r2SCAN on HSE06 geometries run on monoclinic hafnia (No. 14), Pb_Hf, charge -1, spin 1/2, about C1 symmetry, nucleus: O with 3 Hf at 2.12 to 2.21 Å and 1 Pb at 2.40 Å, 2.4 Å from the atom with the most spin (remark: this charge is never the stable one; in a test radical the isotropic part was over 25% off the all-electron value) finished: Fermi contact hyperfine coupling a_iso of ¹⁷O = -33.0 MHz, ¹⁷O anisotropic hfi parameter (A∥ − a)/2 = -10.1 MHz
DD-PBE0 on HSE06 geometries run on alpha-Al2O3 (R-3c), Ga on Al's site next to interstitial H, charge 0, spin 1/2, about C3 symmetry, nucleus: O with 4 Al at 1.87 to 1.99 Å and 1 H at 2.02 Å, 2.02 Å from the atom with the most spin, mean of 3 alike (remark: this charge is never the stable one) finished: Fermi contact hyperfine coupling a_iso of ¹⁷O = -37.4 MHz, ¹⁷O anisotropic hfi parameter (A∥ − a)/2 = -9.23 MHz, quadrupolar coupling constant χ of oxygen-17 = 2.22 MHz, ∫(ρ↑ − ρ↓) dV over the atom's Voronoi cell = 0.049 electrons
DD-PBE0 on HSE06 geometries run on monoclinic zirconium dioxide, Os_Zr, charge -1, spin 1/2, about C1 symmetry, nucleus: O with 1 Os at 2.02 Å and 2 Zr at 2.04 to 2.09 Å, 2.02 Å from the atom with the most spin finished: Fermi contact hyperfine coupling a_iso of ¹⁷O = -1.97 MHz, ¹⁷O anisotropic hfi parameter (A∥ − a)/2 = -5.21 MHz, quadrupolar coupling constant χ of oxygen-17 = -3.34 MHz, ∫(ρ↑ − ρ↓) dV over the atom's Voronoi cell = 0.031 electrons
HSE06 run on alpha-quartz SiO2 (P3221), Sn on Si's site next to interstitial Cu, charge +2, spin 1/2, about C1 symmetry, nucleus: O with 2 Si at 1.68 Å and 1 Cu at 1.91 Å, 1.91 Å from the atom with the most spin finished: Fermi contact hyperfine coupling a_iso of ¹⁷O = -29.8 MHz, ¹⁷O anisotropic hfi parameter (A∥ − a)/2 = -9.40 MHz, quadrupolar coupling constant χ of oxygen-17 = 5.28 MHz, asymmetry parameter of the electric-field-gradient (EFG) tensor = 0.52, ∫(ρ↑ − ρ↓) dV over the atom's Voronoi cell = 0.047 electrons, s-projected spin magnetization within the atom's PAW sphere = 0.004 electrons
PBEsol on HSE06 geometries run on HZO (No. 7), C_O–Y_Zr pair, polar orthorhombic phase, Hf and Zr in alternate (001) planes, charge +2, spin 1/2, on the O site with 2 Hf and 2 Zr at a mean 2.19 Å, about C1 symmetry, nucleus: O with 1 C at 1.38 Å, 2 Zr at 2.16 to 2.50 Å and 1 Hf at 2.30 Å, 1.38 Å from the atom with the most spin finished: Fermi contact hyperfine coupling a_iso of ¹⁷O = -3.67 MHz, ¹⁷O anisotropic hfi parameter (A∥ − a)/2 = -15.1 MHz, quadrupolar coupling constant χ of oxygen-17 = -6.06 MHz, ∫(ρ↑ − ρ↓) dV over the atom's Voronoi cell = 0.095 electrons
DD-PBE0 on HSE06 geometries run on β-gallium(III) oxide (No. 12), Si_Ga–Ti_Ga pair, charge +1, spin 1/2, on the Ga site with 4 O at a mean 1.84 Å and the Ga site with 6 O at a mean 2.00 Å, about Cs symmetry, nucleus: O with 2 Ga at 1.82 to 1.93 Å and 1 Ti at 2.00 Å, 2.0 Å from the atom with the most spin, mean of 2 alike finished: Fermi contact hyperfine coupling a_iso of ¹⁷O = 5.05 MHz, ¹⁷O anisotropic hfi parameter (A∥ − a)/2 = -2.28 MHz, quadrupolar coupling constant χ of oxygen-17 = -3.96 MHz, ∫(ρ↑ − ρ↓) dV over the atom's Voronoi cell = 0.019 electrons
r2SCAN on HSE06 geometries run on rutile germania, Cd_Ge, charge -1, spin 1/2, about D2h symmetry, nucleus: O with 2 Ge at 1.79 Å and 1 Cd at 2.11 Å, 2.11 Å from the atom with the most spin, mean of 2 alike (remark: in a test radical the isotropic part was over 25% off the all-electron value) finished: Fermi contact hyperfine coupling a_iso of ¹⁷O = 6.88 MHz, ¹⁷O anisotropic hfi parameter (A∥ − a)/2 = -0.04 MHz